Calculated properties

crystal & symmetry & system & theory & remark & result \\
\hline
atomic H adsorbed on Mo(110) precovered with 10.7 O per nm² & - & 1.12 nm² cell & rev-vdW-DF2 & this method missed its lab check on clean surfaces; the layer rearranges into a lower form than its reference; the layer has a lower arrangement that the search missed & formation energy (against H2(g)) -0.48 eV; change in adsorption energy from the clean surface (positive if weaker) 0.23 eV \\
V_O in a-In-Ga-Zn-O (In:Ga:Zn = 1:1:4) & - & mean over 3 sites with 1 In + 3 Zn around the O site, Fermi level at the conduction band minimum, against ½O2 & DFT-HSE06 & a learned potential made the glass; not checked against measurements; some of its traps are shallow in r2SCAN, and may ionise in a larger cell & formation energy (charge 0) 3.35 eV \\
HCO adsorbed on Ru(10-15) & - & - & RPBE//rev-vdW-DF2 & the same calculation in rev-vdW-DF2 missed its lab check & formation energy (against CH4(g), H2O(g) and H2(g)) 1.53 eV \\
TaCp(CO)2 adsorbed on Si-terminated TaSi2(10-12) & - & - & RPBE//rev-vdW-DF2 & the same calculation in rev-vdW-DF2 missed its lab check; the surface itself rearranges & formation energy (against Ta(s), CH4(g), H2O(g) and H2(g)) 9.19 eV \\
one N atom replacing one O atom in amorphous In-Ga-Zn oxide (In:Ga:Zn atomic ratio 2:1:1) & - & at an O site originally bonded to In at 2.10 Å, In at 2.17 Å, In at 2.19 Å, In at 2.38 Å, Fermi level at the conduction band minimum, against ½N2 and ½O2 & DFT-HSE06 & a learned potential made the glass; not checked against measurements, and a related check on crystals missed; one site in one model & formation energy (charge -1) 3.59 eV \\
Co(CH3CH(CH2)CH3)Cl adsorbed on Al/Co-terminated CoAl(110) & - & - & optB88-vdW//rev-vdW-DF2 & the same calculation in rev-vdW-DF2 missed its lab check; the program warned about an electronic state & formation energy (against Co(s), CH4(g), HCl(g) and H2(g)) 1.72 eV \\
cyclo-C(C)CCHCHCH adsorbed on the Al/Sc-terminated Al₃Sc(111) surface & - & - & optB88-vdW//rev-vdW-DF2 & the same calculation in rev-vdW-DF2 missed its lab check & formation energy (against CH4(g) and H2(g)) 7.20 eV \\
Pt(CH2) adsorbed on Si-terminated PtSi(011) (axes b < a < c) & - & - & RPBE//rev-vdW-DF2 & the same calculation in rev-vdW-DF2 missed its lab check & formation energy (against Pt(s), CH4(g) and H2(g)) 1.36 eV \\
O_i defect in amorphous In-Ga-Zn oxide, cation ratio In:Ga:Zn = 5:1:3 & - & at a site where it rests at charge 0 as a peroxide ion, with O bonded to In at 2.17 Å, In at 2.21 Å, and O bonded to Zn at 2.00 Å, Zn at 2.07 Å, Zn at 2.19 Å, Fermi level at the conduction band minimum, against ½O2 & HISS & a learned potential made the glass; not checked against measurements, and a related check on crystals missed; a single hole may be bound too weakly; one site in one model & formation energy (charge -1) -0.39 eV \\
CNH₂ adsorbate on Rh(111) & - & - & r²SCAN+rVV10//rev-vdW-DF2 & the same calculation in rev-vdW-DF2 missed its lab check; the slab's lower magnetic state isn't used & formation energy (against CH4(g), NH3(g) and H2(g)) 0.67 eV \\
one added water molecule (whole or as two hydroxyls) in amorphous In-Zn oxide (In:Zn = 1:2) & - & at a site beside a void where it rests at charge 0 as two hydroxyls, with O bonded to In at 2.12 Å, In at 2.20 Å, and O bonded to Zn at 1.99 Å, In at 2.25 Å, In at 2.33 Å, Fermi level at the conduction band minimum, against water vapour & HISS & a learned potential made the glass; not checked against measurements, and a related check on crystals missed; without dispersion; one site in one model & formation energy (charge 0) -0.48 eV \\
Ir(CO)3 adsorbed on Ir(111) & - & - & optB88-vdW//rev-vdW-DF2 & the same calculation in rev-vdW-DF2 missed its lab check & formation energy (against Ir(s), CH4(g), H2O(g) and H2(g)) 3.45 eV \\
substitutional Cl at the O site in low-density amorphous InGaZnO₄ (ρ = 5.53 g/cm³) & - & at an O site originally bonded to Zn at 2.07 Å, In at 2.09 Å, In at 2.15 Å, Zn at 2.17 Å, Fermi level at the conduction band minimum, against ½Cl2 and ½O2 & DD-PBE0 & a learned potential made the glass; not checked against measurements; one site in one model & formation energy (charge +1) 2.14 eV; formation energy (charge -1) 2.16 eV \\
CH3C(CH3)NCCHN adsorbed on Co/Si-terminated CoSi(100) & - & - & rev-vdW-DF2 & this method missed its lab check & formation energy (against CH4(g), NH3(g) and H2(g)) 5.29 eV \\
H interstitial defect in the vicinity of the orthorhombic Hf₀.₅Zr₀.₅O₂(100)/a-SiO₂ interface & - & 4.1 Å into the orthorhombic Hf0.5Zr0.5O2 from interface 2, bonded to 1 O at charge +1, bonded to 1 Hf + 2 Zr at charge -1, Fermi level at the VBM of orthorhombic Hf0.5Zr0.5O2, against H2 molecules & DFT-HSE06 & one site in one model; not checked against measurements & formation energy (charge -1) 5.13 eV \\
(N₂)_i in a-InGaO (In:Ga = 1:5) & - & at a site beside a void where it rests at charge 0 as an N2 molecule, with N bonded to no metal, and N bonded to no metal, Fermi level at the conduction band minimum, against N2 gas & DD-PBE0 & a learned potential made the glass; not checked against measurements; without dispersion; one site in one model & formation energy (charge 0) 1.37 eV \\
O vacancy near the interface of SiO2 on Si(001) under 1.5% biaxial compression & - & 0.3 Å into the Si from interface 1, at a site bonded to 2 Si, Fermi level at the VBM of Si, against O2 molecules & DFT-HSE06 & one site in one model; not checked against measurements & formation energy (charge 0) 4.74 eV \\
NiSi (nickel monosilicide) & Pnma, orthorhombic & neutral Ni vacancy & optB86b-vdW on r²SCAN geometries & not checked against measurements & formation energy (against bulk Ni) 1.93 eV \\
interstitial H near the a-SiO₂/a-InGaZnO₄ interface & - & 1.0 Å into the amorphous InGaZnO4 from interface 1, bonded to 1 O at charge +1, bonded to 2 Ga at charge -1, Fermi level at the VBM of amorphous InGaZnO4, against H2 molecules & DFT-r2SCAN & one site in one model; not checked against measurements & formation energy (charge +1) -2.33 eV; formation energy (charge 0) 2.31 eV; formation energy (charge -1) 3.15 eV \\
interstitial O in non-crystalline Ga₂O₃ & - & at a site where it rests at charge 0 as a peroxide ion, with O bonded to Ga at 1.92 Å, Ga at 2.08 Å, and O bonded to Ga at 1.89 Å, Ga at 2.10 Å, Fermi level at the conduction band minimum, against ½O2 & HISS & a learned potential made the glass; not checked against measurements, and a related check on crystals missed; one site in one model & formation energy (charge 0) 1.31 eV \\
interstitial O in amorphous Ga-Zn oxide (Ga:Zn = 2:1) & - & at a site where it rests at charge 0 as a peroxide ion, with O bonded to Ga at 1.89 Å, Ga at 2.00 Å, Zn at 2.45 Å, and O bonded to Zn at 1.97 Å, Ga at 2.07 Å, Fermi level at the conduction band minimum, against ½O2 & DFT-r2SCAN & a learned potential made the glass; not checked against measurements, and a related check on crystals missed; a single hole may be bound too weakly; one site in one model & formation energy (charge -1) -0.03 eV \\
SiClOC(CH₃)(CHC(CH₃)(O)) on NiSi₂(111) terminated by silicon & - & - & r²SCAN+rVV10//rev-vdW-DF2 & the same calculation in rev-vdW-DF2 missed its lab check & formation energy (against CH4(g), H2O(g), SiH4(g), HCl(g) and H2(g)) 2.82 eV \\
Ga vacancy near the interface of Al2O3 on GaN(0001) & - & 6.1 Å into the GaN from interface 1, the Ga face, (0001), of GaN against Al2O3, at a site bonded to 4 N, Fermi level at the VBM of GaN, against α-Ga & DFT-HSE06 & one site in one model; a hybrid's energy for a metal is a doubtful reference; not checked against measurements & formation energy (charge 0) 7.91 eV; formation energy (charge -1) 9.31 eV; formation energy (charge -2) 11.13 eV \\
N_O in amorphous In-Zn oxide (In:Zn = 2:1) & - & at an O site originally bonded to Zn at 2.07 Å, Zn at 2.10 Å, In at 2.17 Å, In at 2.32 Å, Fermi level at the conduction band minimum, against ½N2 and ½O2 & DD-PBE0 & a learned potential made the glass; not checked against measurements, and a related check on crystals missed; a single hole may be bound too weakly; one site in one model & formation energy (charge 0) 4.74 eV \\
SiClF₂ on the mixed cobalt/silicon-terminated CoSi₂ (110) surface & - & - & rev-vdW-DF2 & this method missed its lab check & formation energy (against HF(g), SiH4(g), HCl(g) and H2(g)) -4.23 eV \\
CCN on the mixed aluminum/nickel-terminated NiAl (110) surface & - & - & RPBE//rev-vdW-DF2 & the same calculation in rev-vdW-DF2 missed its lab check & formation energy (against CH4(g), NH3(g) and H2(g)) 5.02 eV \\
CuAl₂ (copper dialuminide) & I4/mcm, tetragonal & neutral Al vacancy & DFT-r2SCAN & not checked against measurements & formation energy (against bulk Al) 1.32 eV \\
amorphous indium zinc oxide (In:Zn = 1:3 in atomic ratio) with interstitial oxygen & - & at a site where it rests at charge 0 as a peroxide ion, with O bonded to Zn at 1.94 Å, In at 2.17 Å, and O bonded to Zn at 1.98 Å, In at 2.24 Å, In at 2.63 Å, Fermi level at the conduction band minimum, against ½O2 & DD-PBE0 & a learned potential made the glass; not checked against measurements, and a related check on crystals missed; a single hole may be bound too weakly; one site in one model & formation energy (charge -1) 0.44 eV \\
AlH(N,N′-dimethylacetamidinate) adsorbed on Al/Ir-terminated IrAl(110) & - & Me-amd: N,N'-dimethylacetamidinate & optB88-vdW//rev-vdW-DF2 & the same calculation in rev-vdW-DF2 missed its lab check; a bond is so stretched that an adsorbate may be little more than its pieces & formation energy (against Al(s), CH4(g), NH3(g) and H2(g)) 0.50 eV \\
CH3NC adsorbed on Ni-terminated δ-Ni2Si(100) (axes b < a < c) & - & - & r²SCAN+rVV10//rev-vdW-DF2 & the same calculation in rev-vdW-DF2 missed its lab check & formation energy (against CH4(g), NH3(g) and H2(g)) 2.67 eV \\
amorphous indium zinc oxide (In:Zn = 1:1 in atomic ratio) with interstitial oxygen & - & at a site where it rests at charge 0 as a peroxide ion, with O bonded to Zn at 2.04 Å, In at 2.19 Å, In at 2.21 Å, and O bonded to Zn at 2.16 Å, In at 2.23 Å, Fermi level at the conduction band minimum, against ½O2 & HISS & a learned potential made the glass; not checked against measurements, and a related check on crystals missed; a single hole may be bound too weakly; one site in one model & formation energy (charge -1) -0.12 eV \\
N_O in amorphous In-Ga oxide (In:Ga = 3:1) & - & at an O site originally bonded to Ga at 1.91 Å, In at 2.20 Å, In at 2.21 Å, In at 2.33 Å, Fermi level at the conduction band minimum, against ½N2 and ½O2 & DD-PBE0 & a learned potential made the glass; not checked against measurements, and a related check on crystals missed; one site in one model & formation energy (charge +1) 5.29 eV; formation energy (charge -1) 3.39 eV \\